First-principles data

LAK on r2SCAN geometries predicts that a Zn atom (bonded to 4 O; 3.90 Å from the defect) at an O vacancy holding one H (charge +1; as H on metal; the missing O was bonded to 1 In and 3 Zn; nearest metals Zn at 1.9 Å, Zn at 2.0 Å, In at 2.4 Å, Zn at 2.8 Å and Zn at 3.1 Å) in amorphous In-Zn oxide (In:Zn = 1:5) (remark: such values missed their lab check; a learned potential made the glass; the sign means little, as η is near 1) has a ⁶⁷Zn quadrupolar coupling constant C_Q of 16.0 MHz.
HSE06 on r2SCAN geometries predicts that a Zn atom (bonded to 4 O at 1.89 to 2.03 Å) in InGaZnO4 in a low-density amorphous state at 5.53 g/cm³ (defect-free, melt-quenched sample 3) (remark: such values missed their lab check; a learned potential made the glass) has a ⁶⁷Zn quadrupolar coupling constant C_Q of -20.7 MHz.
LAK on r2SCAN geometries gives a Zn atom (bonded to 4 O; 3.54 Å from the defect) at an O vacancy holding two H (charge +2; as one H on metal and a hydroxyl; the missing O was bonded to 1 In and 3 Zn; nearest metals Zn at 1.9 Å, Zn at 1.9 Å, In at 2.4 Å, Zn at 2.5 Å and Zn at 3.0 Å) in In-Zn-O in the amorphous phase (In:Zn at. ratio 1:3) (remark: such values missed their lab check; a learned potential made the glass) a ⁶⁷Zn quadrupolar coupling constant C_Q of -20.3 MHz.
r2SCAN with semicore states predicts that a Zn atom (bonded to 4 O at 1.92 to 2.04 Å) in a-In–Ga–Zn–O with cation ratio In:Ga:Zn = 4:2:3 (defect-free, melt-quenched sample 1) (remark: such values missed their lab check; a learned potential made the glass) has a ⁶⁷Zn quadrupolar coupling constant C_Q of 17.4 MHz.
HSE06 on r2SCAN geometries gives a Zn atom (bonded to 4 O; 2.68 Å from the defect) at an O vacancy holding two H (charge 0; as two H on metals; the missing O was bonded to 2 Ga and 1 Zn; nearest metals Zn at 1.9 Å, Ga at 1.9 Å, Ga at 2.1 Å, Ga at 3.0 Å and Ga at 3.1 Å) in a-In–Ga–Zn–O with cation ratio In:Ga:Zn = 1:1:4 (remark: such values missed their lab check; a learned potential made the glass; includes a lasting rearrangement of the glass) a ⁶⁷Zn quadrupolar coupling constant C_Q of 36.5 MHz.
HSE06 on r2SCAN geometries predicts that a Zn atom (bonded to 4 O at 1.88 to 2.22 Å) in a-In–Ga–Zn–O with cation ratio In:Ga:Zn = 3:1:2 (defect-free, melt-quenched sample 2) (remark: such values missed their lab check; a learned potential made the glass; the sign means little, as η is near 1) has a ⁶⁷Zn quadrupolar coupling constant C_Q of -31.2 MHz.
HSE06 on r2SCAN geometries predicts that a Zn atom (bonded to 4 O; 3.63 Å from the defect) at interstitial H (charge -1; as a hydroxyl; nearest metals Zn at 2.3 Å, Zn at 2.4 Å, In at 2.5 Å, Ga at 2.6 Å and Ga at 2.8 Å) in a-In–Ga–Zn–O with cation ratio In:Ga:Zn = 1:1:2 (remark: such values missed their lab check; a learned potential made the glass; it may ionize in a larger cell; metals trap two of the electrons, and in HSE06 such forms are almost never as stable as charge +1; the sign means little, as η is near 1) has a ⁶⁷Zn quadrupolar coupling constant C_Q of -36.7 MHz.
DFT (r2SCAN) predicts that a Zn atom (bonded to 3 O; to 4 O without the defect; 1.63 Å from the defect) at an O vacancy holding one H (charge -1; as H on metal; the missing O was bonded to 4 Zn; nearest metals Zn at 1.6 Å, Zn at 1.8 Å, Zn at 1.9 Å, Zn at 2.1 Å and Zn at 2.9 Å) in Ga-Zn-O in the amorphous phase (Ga:Zn at. ratio 1:2) (remark: such values missed their lab check; a learned potential made the glass; it may ionize in a larger cell; metals trap two of the electrons, and in HSE06 such forms are almost never as stable as charge +1) has a ⁶⁷Zn quadrupolar coupling constant C_Q of -14.1 MHz and an electric field gradient asymmetry parameter of 0.74.
HSE06 on r2SCAN geometries predicts that a Zn atom (bonded to 5 O at 1.92 to 2.22 Å) in amorphous In-Ga-Zn oxide (In:Ga:Zn = 1:3:6) (defect-free, quenched sample 2) (remark: such values missed their lab check; a learned potential made the glass) has a ⁶⁷Zn quadrupolar coupling constant C_Q of -15.3 MHz.
LAK on r2SCAN geometries predicts that a Zn atom (with a share of the trapped electrons; neighbours O at 1.98, 1.99 and 2.02 Å; nearest metal Ga at 2.36 Å; 4.23 Å from the defect) at an O vacancy holding one H (charge -1; as H on metal; the missing O was bonded to 2 In, 1 Ga and 1 Zn; nearest metals Ga at 1.8 Å, In at 1.9 Å, Zn at 2.6 Å, In at 3.0 Å and Ga at 3.6 Å) in a-In–Ga–Zn–O with cation ratio In:Ga:Zn = 1:3:2 (remark: such values missed their lab check; a learned potential made the glass; it may ionize in a larger cell; metals trap two of the electrons, and in HSE06 such forms are almost never as stable as charge +1) has a ⁶⁷Zn quadrupolar coupling constant C_Q of 12.3 MHz and an electric field gradient asymmetry parameter of 0.47.
LAK on r2SCAN geometries predicts that a Zn atom (bonded to 4 O; 3.21 Å from the defect) at interstitial H (charge -1; as H on metal; nearest metals Zn at 1.8 Å, In at 1.9 Å, Zn at 2.0 Å, Zn at 3.0 Å and In at 3.1 Å) in In-Zn-O in the amorphous phase (In:Zn at. ratio 1:1) (remark: such values missed their lab check; a learned potential made the glass; it may ionize in a larger cell; usually not the lowest form at this charge; the sign means little, as η is near 1) has a ⁶⁷Zn quadrupolar coupling constant C_Q of 14.9 MHz.
LAK on r2SCAN geometries predicts that a Zn atom (bonded to 5 O and 1 H; to 5 O without the defect; 1.75 Å from the defect) at interstitial H (charge -1; as H on metal; nearest metals Zn at 1.7 Å, Zn at 1.7 Å, Zn at 1.8 Å, Zn at 2.8 Å and In at 3.2 Å) in In-Zn-O in the amorphous phase (In:Zn at. ratio 1:2) (remark: such values missed their lab check; a learned potential made the glass; it may ionize in a larger cell; usually not the lowest form at this charge) has a ⁶⁷Zn quadrupolar coupling constant C_Q of 19.0 MHz.